Relaxed structures from a DFT study of a Ga vacancy near the interface of Si3N4 on the polar faces of Al0.25Ga0.75N

They can include metastable forms and reference structures, such as a clean host or a free molecule. Learned potentials proposed many of the starting structures, and made any amorphous part.

A periodic cell (Al20Ga54H21N146Si50, charge +4, net moment 1 μB), relaxed in HSE06:
291
Lattice="11.4786 0 0 -0.4415 11.4701 0 -0.3003 -0.2072 23.7841" pbc="T T T"
H 7.291 10.291 0.034
N 10.197 1.198 0.475
N 0.036 6.628 0.542
N 9.174 4.405 0.682
N 6.991 1.976 0.814
N 3.834 2.711 0.834
N 0.752 3.518 0.837
N 6.092 5.023 0.772
N 2.125 8.894 0.848
N 10.561 9.671 0.843
N 4.306 11.073 0.77
N 8.307 7.364 0.941
N 5.248 8.037 0.925
N 1.637 0.408 0.985
N 3.101 5.797 0.993
N 7.469 10.41 1.021
Ga 8.746 2.49 1.22
Al 0.403 1.676 1.341
Ga 10.14 7.847 1.333
Al 9.25 10.966 1.307
Ga 6.533 0.268 1.407
Ga 3.37 0.889 1.421
Ga 5.684 3.187 1.384
Ga 2.576 4.08 1.45
Ga 10.953 4.863 1.381
Ga 7.833 5.562 1.441
Al 4.768 6.262 1.448
Ga 1.788 7.045 1.355
Al 0.838 10.178 1.417
Ga 6.987 8.621 1.549
Ga 3.903 9.326 1.482
N 9.225 10.925 3.248
N 0.352 1.747 3.269
N 8.787 2.502 3.251
N 10.963 4.829 3.306
N 10.094 7.826 3.331
N 0.855 10.061 3.343
N 6.52 0.195 3.371
N 3.496 0.943 3.381
N 5.657 3.308 3.359
N 2.574 4.036 3.408
N 7.824 5.534 3.388
N 4.829 6.319 3.382
N 1.733 7.101 3.372
N 3.897 9.312 3.419
N 6.949 8.599 3.479
Ga 1.687 0.444 3.868
Ga 10.097 1.24 3.914
Ga 6.993 2.003 3.898
Ga 0.806 3.503 3.943
Ga 9.207 4.263 3.92
Al 3.043 5.811 3.884
Ga 10.543 9.641 3.906
Ga 7.443 10.434 3.933
Ga 3.901 2.739 3.971
Al 6.076 5.036 3.956
Ga -0.019 6.579 3.956
Ga 8.318 7.322 3.964
Al 5.202 8.066 3.997
Al 2.144 8.838 3.97
Ga 4.34 11.132 4.019
N 3.003 5.821 5.84
N 1.694 0.452 5.874
N 10.098 1.219 5.888
N 6.984 1.945 5.902
N 3.887 2.728 5.932
N 0.777 3.515 5.916
N 9.253 4.27 5.897
N 6.088 5.017 5.861
N -0.016 6.516 5.935
N 5.178 8.114 5.9
N 2.17 8.83 5.888
N 10.531 9.632 5.924
N 7.405 10.453 5.915
N 8.314 7.333 5.991
N 4.361 11.114 5.993
Ga 7.852 5.472 6.425
Ga 10.146 7.813 6.404
Ga 6.929 8.669 6.435
Al 6.529 0.212 6.515
Ga 3.446 0.949 6.546
Ga 0.389 1.716 6.535
Ga 8.754 2.472 6.492
Ga 5.652 3.227 6.51
Ga 2.567 4.031 6.494
Al 10.987 4.756 6.493
Ga 4.763 6.3 6.493
Al 1.74 7.071 6.457
Al 3.886 9.357 6.512
Ga 0.876 10.143 6.46
Ga 9.178 10.932 6.47
N 6.535 0.2 8.443
N 10.987 4.746 8.405
N 7.816 5.508 8.44
N 1.733 7.082 8.364
N 3.914 9.314 8.422
N 3.403 0.969 8.532
N 0.414 1.663 8.531
N 8.756 2.476 8.457
N 5.619 3.262 8.49
N 2.604 3.99 8.476
N 4.83 6.306 8.479
Ga 8.281 7.32 8.535
N 10.094 7.825 8.473
N 6.943 8.625 8.476
N 0.848 10.155 8.502
N 9.193 10.9 8.482
Ga 10.547 9.636 8.71
Ga 9.21 4.272 8.997
Al 6.077 5.005 9.022
Ga -0.012 6.539 8.955
Al 5.204 8.075 9.014
Ga 10.096 1.223 9.101
Ga 6.973 1.992 9.072
Al 3.88 2.73 9.082
Ga 0.852 3.475 9.114
Ga 3.024 5.788 9.068
Ga 2.152 8.83 9.106
Ga 7.421 10.419 9.08
Ga 4.301 11.124 9.053
Al 1.703 0.419 9.175
N 9.198 4.319 10.942
N 6.095 4.983 10.934
N 0.205 6.426 10.863
N 5.215 8.095 10.92
N 3.871 2.735 10.99
N 2.991 5.825 11.026
N 4.271 11.043 11.009
N 1.647 0.369 11.109
N 10.068 1.288 11.051
N 7.04 2.005 11.062
N 0.826 3.447 11.13
N 2.164 8.809 11.091
N 7.463 10.456 11.062
Ga 6.431 0.237 11.609
Al 8.798 2.558 11.579
Ga 5.606 3.171 11.646
Ga 10.988 4.789 11.55
Ga 4.778 6.271 11.578
Al 3.896 9.282 11.606
Ga 3.442 0.943 11.709
Al 0.358 1.668 11.665
Ga 7.748 5.264 11.712
Al 1.76 7.076 11.701
Ga 6.747 8.875 11.709
Ga 2.6 4.038 11.79
Ga 9.07 11.152 11.925
N 10.518 9.776 12.106
Ga 1.041 10.103 12.058
N 9.746 8.939 12.684
H 0.203 1.476 13.237
H 3.654 1.096 13.282
N 6.11 0.061 13.441
N 8.96 3.003 13.376
N 10.838 5.279 13.444
N 8.173 5.815 13.437
N 10.014 7.899 13.412
N 6.958 8.219 13.402
N 5.045 6.075 13.452
N 1.47 7.203 13.546
N 4.094 8.691 13.557
N 5.549 3.14 13.716
N 2.938 4.301 13.65
N 9.012 0.086 13.861
H 6.519 3.377 13.946
H 0.02 4.609 13.918
N 1.671 9.86 13.9
Si 9.232 4.6 13.954
Si 8.354 7.429 14.009
H 4.326 9.617 13.955
Si -0.083 6.865 14.117
Si 5.461 7.579 14.075
Si 4.532 4.64 14.233
H 0.443 2.673 14.3
Si 2.453 8.378 14.377
H 9.324 11.075 14.412
Si 5.58 1.378 14.494
Si 6.952 11.277 14.542
Si 8.832 1.808 14.612
N 0.539 3.446 14.964
Si 2.172 3.923 15.13
N 7.246 1.467 15.166
Si 0.936 10.639 15.165
N 1.526 0.844 15.386
N 10.698 10.66 15.53
N 9.223 4.357 15.6
N 3.38 2.766 15.693
N 8.483 7.906 15.664
N 4.654 0.488 15.778
N 10.113 1.874 15.771
N -0.383 6.844 15.822
N 5.712 7.674 15.757
N 6.588 10.208 15.779
N 4.699 4.857 15.945
Si 10.639 3.484 16.044
N 2.837 8.052 16.03
Si -0.097 0.823 16.153
Si 3.023 1.214 16.162
H 9.051 5.119 16.246
N 1.943 5.287 16.232
Si 7.044 8.631 16.305
Si 9.813 7.62 16.752
Si 4.399 7.943 16.785
N 1.304 10.043 16.777
Si 5.269 10.892 16.809
Si 4.531 3.369 16.86
H 6.429 2.104 16.956
Si 0.499 5.778 17.013
Si 3.432 5.421 17.063
Si -0.354 10.22 17.172
N 4.257 9.59 17.387
N 11.085 4.249 17.466
Si 2.526 9.179 17.488
N 5.678 2.381 17.589
H 6.823 6.061 17.679
N 2.584 1.392 17.792
N 10.292 8.938 17.783
N -0.146 0.336 17.858
N 9.407 6.446 17.909
N 6.841 0.144 18.033
N 4.069 6.714 17.96
N 7.097 8.79 18.002
N 3.476 4.03 18.053
H 2.06 0.642 18.216
N 0.605 6.785 18.421
Si 7.936 6.009 18.644
H 8.704 2.183 18.66
Si 7.37 10.389 18.743
Si 2.677 2.754 18.814
Si 10.072 3.911 18.922
Si 5.889 1.303 19.028
N 9.669 2.235 18.966
N 8.369 4.452 19.199
Si 10.572 6.536 19.22
N 2.12 8.857 19.196
Si 10.367 0.706 19.287
N 8.98 10.695 19.348
Si 10.102 9.316 19.499
Si 6.507 8.139 19.577
Si 4.281 6.289 19.691
N 4.982 -0.059 19.81
N 1.31 3.048 19.839
Si 1.605 7.281 19.797
N 10.949 5.008 19.925
N 3.846 2.299 19.961
N 5.426 4.917 20.031
N 2.563 5.876 20.121
N 7.503 6.872 20.09
N 4.899 7.94 20.119
N 6.417 2.502 20.229
N 9.888 7.787 20.158
N 6.646 9.766 20.171
Si 7.112 4.079 20.299
N 2.143 0.334 20.353
N -0.024 9.904 20.43
Si 1.722 10.078 20.435
Si 1.138 4.676 20.48
Si 4.908 3.376 20.623
Si 3.776 0.74 20.656
Si 4.786 9.748 20.659
Si 1.132 1.608 20.913
H -0.381 10.717 20.948
N 10.994 0.943 20.999
Si 8.692 7.381 21.323
H 0.145 8.233 21.348
N 0.69 7.373 21.395
N 3.142 9.899 21.522
Si 7.264 10.099 21.774
N 8.376 0.283 22.015
N 7.347 4.342 22.037
N 0.775 4.837 22.189
N 9.545 6.037 22.214
N 8.2 8.746 22.182
H 7.564 0.843 22.294
N 4.07 0.948 22.332
N 4.508 3.65 22.273
N 5.535 10.154 22.258
Si 9.81 1.259 22.372
N 1.669 2.299 22.402
N 10.108 3.039 22.384
H 5.454 6.151 22.409
Si -0.172 6.244 22.489
Si 8.957 4.411 22.687
Si 5.762 4.759 22.795
Si 4.054 10.834 22.802
Si 3.423 2.417 22.895
Si 0.368 3.353 22.893
H 1.891 8.681 23.611
H 10.209 9.438 23.604
H 7.954 7.318 23.714
H 4.987 7.881 23.69

A periodic cell (Al40Ga109H42N292Si100, charge +4, net moment 1 μB), relaxed in HSE06:
583
Lattice="11.0371 11.4701 0 -11.9201 11.4701 0 -0.3003 -0.2072 23.7841" pbc="T T T"
H -4.198 10.314 0.019
H 7.308 10.297 0.032
N 0.04 6.63 0.534
N -1.723 12.672 0.47
N 9.757 12.669 0.476
N -0.406 18.102 0.538
N -2.304 4.407 0.676
N -2.747 15.879 0.681
N 0.751 3.522 0.837
N 2.124 8.897 0.844
N -0.916 9.679 0.821
N -7.173 11.077 0.772
N 4.306 11.075 0.766
N -4.93 13.45 0.81
N 6.551 13.449 0.805
N -8.088 14.185 0.834
N 3.392 14.182 0.828
N 0.311 14.991 0.832
N -5.829 16.498 0.773
N 5.649 16.495 0.761
N 1.682 20.37 0.849
N -1.359 21.146 0.848
N -3.173 7.37 0.915
N -6.234 8.04 0.91
N 5.247 8.041 0.929
N -3.613 18.839 0.942
N 3.099 5.804 0.983
N -4.01 10.419 1.005
N 7.472 10.414 1.021
N -10.284 11.884 0.982
N 1.196 11.883 0.959
N 2.66 17.272 0.971
Ga -3.174 13.96 1.23
Ga 8.303 13.971 1.231
Al 0.404 1.682 1.35
Ga -1.339 7.856 1.324
Al -2.229 10.965 1.307
Al 9.252 10.973 1.318
Al -0.037 13.145 1.346
Ga -1.779 19.321 1.341
Ga -0.527 4.874 1.389
Ga -3.644 5.572 1.434
Ga 1.783 7.05 1.371
Al 0.837 10.185 1.414
Ga -5.382 11.74 1.419
Ga 6.092 11.744 1.409
Ga -8.551 12.363 1.428
Ga 2.922 12.362 1.425
Ga -6.236 14.659 1.392
Ga 5.246 14.662 1.388
Ga 2.139 15.557 1.448
Ga -0.966 16.335 1.383
Ga -4.088 17.036 1.447
Al 4.327 17.737 1.445
Ga 1.35 18.518 1.357
Al 0.399 21.655 1.426
Ga 2.575 4.089 1.456
Al 4.763 6.266 1.455
Ga -4.489 8.628 1.537
Ga -7.571 9.328 1.486
Ga 3.896 9.33 1.49
Ga 6.986 8.627 1.555
N -2.253 10.931 3.23
N 0.354 1.757 3.272
N -0.516 4.843 3.306
N -1.377 7.836 3.288
N 0.859 10.07 3.326
N 9.227 10.933 3.253
N -0.087 13.219 3.267
N -3.13 13.976 3.251
N 8.348 13.984 3.25
N -0.956 16.305 3.305
N -1.825 19.303 3.333
N 0.415 21.538 3.346
N 2.572 4.046 3.409
N -3.652 5.544 3.361
N -6.648 6.326 3.37
N 4.825 6.324 3.384
N 1.73 7.109 3.374
N -4.529 8.61 3.448
N -7.578 9.317 3.416
N 3.895 9.318 3.422
N -5.395 11.669 3.372
N 6.08 11.673 3.368
N -8.424 12.42 3.383
N 3.052 12.42 3.379
N -6.263 14.784 3.361
N 5.219 14.789 3.353
N 2.134 15.516 3.4
N -4.097 17.01 3.39
N 1.294 18.576 3.367
N 6.948 8.605 3.481
Ga -1.382 1.255 3.925
Ga -2.277 4.288 3.939
Al 3.033 5.823 3.905
Ga -0.935 9.64 3.918
Ga 7.442 10.443 3.944
Ga -10.232 11.925 3.887
Ga 1.244 11.908 3.897
Ga -1.822 12.699 3.928
Ga -4.925 13.473 3.912
Ga 6.554 13.485 3.911
Ga 0.368 14.974 3.948
Ga -2.712 15.735 3.93
Al 2.61 17.289 3.896
Ga -1.374 21.119 3.919
Ga 0.798 3.522 3.957
Ga -0.038 6.605 3.983
Ga -3.147 7.338 3.965
Al -6.258 8.074 4.004
Al 5.198 8.072 4.006
Al 2.132 8.849 3.989
Ga -4.024 10.428 3.958
Ga -7.133 11.137 4.027
Ga 4.338 11.141 4.026
Ga -8.022 14.218 3.982
Ga 3.464 14.218 3.975
Al -5.847 16.512 3.966
Al 5.651 16.523 3.962
Ga -0.457 18.054 3.963
Ga -3.603 18.798 3.976
Al 1.71 20.314 3.976
N 2.995 5.833 5.848
N 2.566 17.3 5.837
N -1.382 1.232 5.89
N 0.771 3.534 5.921
N -2.226 4.295 5.897
N -0.034 6.549 5.939
N -3.142 7.354 5.907
N -6.283 8.122 5.889
N 5.177 8.121 5.902
N -9.303 8.838 5.887
N 2.16 8.844 5.898
N -0.945 9.641 5.875
N -4.057 10.448 5.917
N 7.407 10.459 5.919
N -10.227 11.932 5.881
N 1.254 11.92 5.882
N -1.822 12.683 5.89
N -4.936 13.418 5.9
N 6.547 13.425 5.898
N -8.035 14.208 5.934
N 3.456 14.211 5.925
N 0.339 14.995 5.911
N -2.667 15.746 5.899
N -5.834 16.494 5.867
N 5.67 16.507 5.852
N -0.455 17.996 5.936
N -1.387 21.111 5.928
N -7.114 11.121 5.988
N 4.366 11.123 5.988
N -3.606 18.81 5.99
Ga 6.925 8.677 6.45
Ga -4.069 16.946 6.438
Ga -1.773 19.291 6.417
Ga -2.722 2.508 6.502
Ga 2.561 4.043 6.512
Al -0.498 4.796 6.515
Ga -3.603 5.556 6.484
Ga -6.694 6.313 6.496
Ga 4.753 6.308 6.509
Al 1.713 7.086 6.479
Ga -1.367 7.865 6.521
Ga -4.497 8.636 6.491
Al -7.57 9.355 6.515
Al 3.873 9.367 6.517
Ga -10.595 10.15 6.475
Ga 0.824 10.139 6.531
Ga -2.269 10.899 6.529
Ga 9.18 10.949 6.483
Al -5.373 11.669 6.521
Al 6.088 11.697 6.523
Ga 3.005 12.43 6.549
Ga -0.053 13.187 6.538
Ga -3.161 13.932 6.499
Ga -6.266 14.696 6.524
Ga 5.226 14.73 6.516
Ga 2.134 15.509 6.501
Al -0.93 16.232 6.499
Al 1.308 18.549 6.466
Ga 0.387 1.736 6.551
Ga -8.468 12.423 6.557
N -0.486 4.777 8.416
N -3.648 5.548 8.424
N 1.725 7.085 8.375
N -4.532 8.621 8.44
N -7.563 9.319 8.415
N 3.921 9.324 8.417
N -5.388 11.677 8.434
N 6.097 11.68 8.442
N -0.935 16.23 8.406
N -4.106 16.987 8.449
N 1.294 18.562 8.365
N 0.412 1.677 8.537
N -2.718 2.491 8.452
N 2.605 3.996 8.482
N -6.647 6.31 8.463
N 4.825 6.311 8.487
N -1.372 7.901 8.467
N 6.941 8.631 8.482
N -10.628 10.162 8.507
N 0.843 10.182 8.511
N -2.269 10.902 8.487
N 9.195 10.911 8.487
N -8.518 12.445 8.533
N 2.981 12.464 8.522
N -0.024 13.154 8.519
N -3.168 13.956 8.456
N -6.3 14.734 8.495
N 5.189 14.752 8.482
N 2.169 15.471 8.473
N -1.826 19.305 8.479
Ga -3.641 18.797 8.557
Ga -1.371 21.119 8.724
Ga -2.279 4.313 9.019
Al -5.364 5.032 9.038
Ga -0.045 6.592 9.016
Ga -3.163 7.354 9.004
Al -6.246 8.082 9.016
Al 5.193 8.082 9.024
Ga -2.709 15.74 9.004
Al -5.852 16.476 9.032
Ga -0.443 18.017 8.964
Ga -1.39 1.249 9.116
Ga 0.836 3.508 9.128
Ga 2.999 5.802 9.084
Ga -9.307 8.838 9.119
Ga 2.135 8.847 9.093
Ga -4.051 10.397 9.075
Ga 7.419 10.432 9.089
Ga -7.167 11.124 9.058
Ga 4.3 11.133 9.056
Ga -1.826 12.68 9.092
Ga -4.946 13.448 9.085
Ga 6.537 13.483 9.075
Al -8.044 14.206 9.091
Al 3.46 14.221 9.089
Ga 0.418 14.952 9.114
Ga 2.604 17.269 9.07
Ga -0.922 9.679 9.177
Al -10.218 11.904 9.182
Al 1.277 11.907 9.157
N -2.281 4.322 10.944
N -5.339 5.004 10.935
N -0.02 6.629 10.941
N -3.132 7.381 10.914
N -6.258 8.084 10.907
N 5.2 8.094 10.926
N -2.724 15.778 10.946
N -5.841 16.447 10.94
N -0.233 17.908 10.87
N 2.958 5.835 11.038
N -4.048 10.41 11.042
N -7.213 11.046 11.003
N 4.271 11.041 11.009
N -1.842 12.746 11.04
N 6.596 13.476 11.05
N -8.054 14.209 10.996
N 3.465 14.228 10.993
N 2.553 17.298 11.021
N -1.422 1.306 11.059
N 0.814 3.479 11.131
N -9.294 8.818 11.099
N 2.155 8.795 11.066
N 7.462 10.456 11.065
N -10.282 11.852 11.11
N 1.252 11.904 11.086
N -4.88 13.451 11.071
N 0.39 14.93 11.124
N -0.923 9.745 11.201
Ga -0.513 4.862 11.531
Ga -0.929 16.261 11.542
Al -2.7 2.615 11.579
Ga -3.609 5.629 11.582
Ga -6.661 6.277 11.556
Ga 4.742 6.265 11.578
Ga -1.38 7.889 11.599
Ga -4.482 8.592 11.56
Al -7.517 9.268 11.603
Al 3.858 9.279 11.605
Ga -5.452 11.618 11.601
Ga 5.984 11.727 11.598
Al -0.08 13.142 11.645
Al -3.117 13.989 11.576
Ga -6.312 14.61 11.647
Ga 5.221 14.723 11.627
Al 0.348 1.7 11.664
Al 1.65 7.065 11.677
Ga 6.722 8.888 11.713
Ga -2.344 11.003 11.748
Ga -8.469 12.406 11.705
Ga 3.022 12.441 11.704
Ga -4.184 16.714 11.708
Al 1.339 18.552 11.699
Ga 2.581 4.048 11.792
Ga 2.18 15.515 11.777
Ga 0.922 10.106 11.872
Ga 9.062 11.176 11.932
Ga -10.42 10.11 12.052
N -1.406 21.253 12.116
N -2.18 20.416 12.686
H 0.212 1.476 13.236
H -0.217 12.967 13.223
H -8.288 12.554 13.279
H 3.29 12.603 13.287
N -2.555 2.967 13.384
N 6.937 8.204 13.398
N -4.483 8.295 13.449
N -5.823 11.493 13.434
N 5.667 11.531 13.429
N -2.945 14.451 13.371
N -1.083 16.749 13.438
N -3.749 17.269 13.431
N -1.917 19.365 13.406
N -0.684 5.199 13.455
N -3.402 5.786 13.496
N -6.464 6.124 13.452
N 5.037 6.054 13.453
N 1.386 7.151 13.545
N -1.48 7.818 13.49
N 4.044 8.667 13.548
N 1.031 18.675 13.546
N -7.375 8.711 13.56
N 2.507 15.777 13.646
N 2.937 4.273 13.66
N -6.362 14.586 13.728
N 5.118 14.632 13.717
N 1.571 9.835 13.808
N -2.887 11.491 13.797
H -0.025 4.532 13.886
Si -2.329 4.586 13.935
H -7.148 9.648 13.933
N -9.81 9.855 13.903
N 8.555 11.542 13.869
H -5.392 14.831 13.949
H 6.089 14.878 13.938
Si -2.687 16.05 13.942
H -0.417 16.082 13.906
Si -3.073 7.426 14.012
H 4.254 9.587 13.967
Si -3.581 18.887 13.995
Si -0.22 6.838 14.121
Si -5.96 7.624 14.051
Si 5.427 7.568 14.062
Si -0.526 18.337 14.105
Si -7.39 16.086 14.233
Si 4.108 16.146 14.213
H 0.443 2.65 14.317
Si 2.354 8.343 14.325
H -2.143 10.999 14.35
H 0.009 14.142 14.284
Si -9.002 8.38 14.364
H 9.306 11.062 14.418
Si -4.507 11.194 14.489
Si 6.935 11.277 14.539
Si -6.295 12.81 14.484
Si 5.12 12.859 14.462
Si -3.059 13.203 14.562
Si 8.369 13.275 14.619
N 0.548 3.394 15.014
N 0.104 14.911 14.957
Si 2.164 3.909 15.139
Si 0.894 10.617 15.105
N -4.637 12.878 15.134
Si 1.739 15.392 15.114
Si -10.541 10.627 15.167
N 6.782 12.921 15.18
N -10.383 12.298 15.397
N 1.075 12.293 15.367
N -0.808 10.66 15.526
N -1.22 22.125 15.532
N -2.283 4.311 15.598
N -2.692 15.829 15.592
N 5.69 7.666 15.746
N -3.005 7.869 15.714
N -8.538 14.23 15.708
N 2.926 14.222 15.689
N -3.452 19.365 15.657
N -1.381 1.852 15.782
N -5.773 7.667 15.759
N -4.877 10.196 15.794
N 6.57 10.196 15.77
N 4.199 11.949 15.764
N -7.247 11.957 15.782
N -1.804 13.332 15.753
N -0.831 18.313 15.816
N -0.387 6.791 15.867
N -7.213 16.316 15.949
N 4.246 16.32 15.941
Si -0.86 3.473 16.041
N -8.644 8.051 16.031
N 2.807 8.051 16.001
Si -1.283 14.942 16.024
Si -0.094 0.824 16.145
Si -0.541 12.28 16.141
Si 2.567 12.665 16.144
H -2.481 5.081 16.223
Si -8.882 12.674 16.16
H -2.839 16.605 16.225
N 1.499 16.753 16.228
N 1.944 5.261 16.254
Si -4.428 8.604 16.301
Si 7.023 8.62 16.29
N 1.284 10.033 16.736
Si -2.116 19.088 16.739
Si -1.67 7.586 16.756
Si -7.076 7.94 16.773
Si 4.365 7.938 16.755
N -10.179 10.033 16.785
Si -6.192 10.88 16.797
Si 5.249 10.883 16.786
Si 4.078 14.83 16.842
H -5.487 13.553 16.948
H 5.962 13.552 16.931
Si -7.38 14.829 16.859
Si 0.489 5.759 17.015
Si 0.053 17.243 16.999
Si 3.434 5.403 17.062
Si -0.369 10.203 17.148
Si 2.99 16.887 17.054
Si -0.797 21.689 17.17
N -7.22 9.589 17.389
N 4.237 9.582 17.371
N -0.409 4.227 17.475
Si -8.947 9.173 17.479
Si 2.499 9.171 17.451
N -0.843 15.711 17.453
N -6.225 13.846 17.59
N 5.225 13.84 17.578
H -4.664 6.061 17.699
H -5.105 17.526 17.676
N -1.177 8.92 17.79
N -9.318 12.845 17.797
N 2.129 12.85 17.78
N -1.636 20.405 17.776
N -0.144 0.332 17.861
N -2.075 6.436 17.945
N 4.058 6.711 17.949
N -0.589 11.791 17.853
N -2.52 17.915 17.903
N -4.395 8.782 18.012
N 7.089 8.782 17.992
N -5.071 11.609 18.04
N 6.388 11.602 18.023
N 3.029 15.493 18.045
N 3.617 18.182 17.959
N 3.497 4.02 18.065
H -9.86 12.102 18.208
H 1.582 12.11 18.193
N 0.605 6.758 18.44
N 0.158 18.249 18.414
H -3.193 13.636 18.585
H 8.274 13.636 18.6
Si -3.989 17.474 18.636
Si -3.546 6.003 18.656
Si -4.108 10.374 18.741
Si 7.362 10.381 18.729
Si -9.239 14.215 18.811
Si 2.226 14.216 18.798
Si -1.417 3.904 18.916
Si -1.851 15.373 18.908
N -1.825 2.224 18.981
Si -6.017 12.764 19.025
Si 5.444 12.766 19.011
N -2.254 13.695 18.962
N -3.122 4.439 19.202
Si -0.908 6.524 19.234
N -9.359 8.85 19.196
N 2.107 8.856 19.18
N -3.555 15.918 19.193
Si -1.353 18.001 19.209
Si -1.116 0.701 19.282
N 8.973 10.689 19.344
Si -1.553 12.164 19.277
N -2.499 10.684 19.352
Si -1.37 9.306 19.492
Si -1.823 20.782 19.49
Si -4.974 8.134 19.577
Si 6.499 8.135 19.564
Si 4.273 6.286 19.678
Si 3.835 17.757 19.682
N 1.309 3.04 19.834
Si 1.602 7.275 19.791
N -6.936 11.413 19.816
N 4.533 11.409 19.803
N 0.858 14.513 19.828
Si 1.159 18.746 19.788
N -0.541 4.99 19.937
N -0.979 16.472 19.916
N -8.088 13.771 19.98
N 3.385 13.768 19.959
N -6.494 16.387 20.031
N 4.978 16.382 20.026
N 2.566 5.872 20.125
N -3.98 6.868 20.105
N -6.583 7.934 20.124
N 4.894 7.936 20.112
N 2.114 17.34 20.118
N -4.421 18.341 20.082
N -1.583 7.784 20.172
N -4.837 9.762 20.175
N 6.641 9.762 20.162
N -5.51 13.97 20.23
N 5.959 13.962 20.221
N -2.034 19.252 20.151
Si -4.373 4.064 20.296
Si -4.812 15.545 20.294
N -0.025 9.899 20.438
Si -9.757 10.072 20.431
Si 1.716 10.074 20.422
N -9.778 11.798 20.358
N 1.695 11.801 20.351
N -0.469 21.369 20.425
Si 1.13 4.668 20.474
Si 0.69 16.141 20.47
Si 4.779 9.748 20.649
Si 3.328 12.209 20.649
Si -7.016 14.846 20.622
Si 4.455 14.843 20.612
Si -6.691 9.747 20.658
Si -8.145 12.209 20.659
Si 1.131 1.606 20.91
Si 0.686 13.077 20.906
H -0.825 22.186 20.938
N -0.486 0.938 20.998
H -0.384 10.707 20.959
N -0.932 12.414 20.996
Si -2.786 7.381 21.325
Si -3.232 18.848 21.315
H -0.3 19.701 21.341
N 0.696 7.368 21.399
H 0.149 8.227 21.351
N 0.244 18.841 21.391
N -8.337 9.897 21.523
N 3.139 9.895 21.513
Si -4.214 10.097 21.773
Si 7.259 10.096 21.766
N -4.133 4.328 22.034
N 7.934 11.747 22.019
N -3.547 11.754 22.014
N -4.573 15.81 22.035
N 0.778 4.832 22.187
N -1.933 6.032 22.214
N -3.277 8.748 22.181
N 8.195 8.743 22.174
N 5.53 10.152 22.249
N 0.327 16.306 22.181
N -2.378 17.507 22.21
N -5.945 10.154 22.259
H -4.356 12.307 22.311
H 7.125 12.303 22.315
N -7.851 12.417 22.336
N 3.625 12.415 22.326
N -7.41 15.12 22.275
N 4.063 15.117 22.265
Si -1.667 1.256 22.375
N 1.667 2.297 22.401
N -1.37 3.034 22.383
H -6.02 6.143 22.394
H 5.458 6.149 22.406
Si -2.111 12.729 22.372
N 1.225 13.773 22.393
N -1.815 14.511 22.381
Si -0.168 6.241 22.492
Si -0.616 17.714 22.487
Si -2.521 4.408 22.685
Si -2.964 15.88 22.688
Si -7.424 10.833 22.806
Si 4.05 10.831 22.798
Si -6.158 16.228 22.797
Si 5.32 16.223 22.789
Si 0.368 3.352 22.896
Si -8.499 13.887 22.896
Si 2.979 13.885 22.891
Si -0.075 14.823 22.891
H 1.892 8.676 23.607
H -1.266 9.453 23.583
H 1.448 20.16 23.613
H -1.707 20.916 23.609
H -3.528 7.328 23.69
H -6.502 7.885 23.674
H 4.984 7.885 23.694
H -3.964 18.793 23.715
